Calculated properties

With hybrid DFT (HSE06), we obtain for Be2Zn2TeSe3 (Pm, no. 6) (remark: doubtful: it includes the strain energy of another functional's geometry) an energy of mixing from BeZnTe2 and BeZnSe2 in the Pmc21 structure of 35.34 meV/atom.